Calculated properties

Ca3Al2Si3O12 (Ia-3d) was studied in LAK, where its bulk modulus equals 174 GPa. In experiments on it, the bulk modulus is 169 GPa (garnet, 298 K).

Pt (Fm-3m) was studied in rVV10, where its bulk modulus equals 228 GPa. In experiments on it, the bulk modulus is 282.7 GPa (fcc, 298 K, derived from single-crystal elastic constants).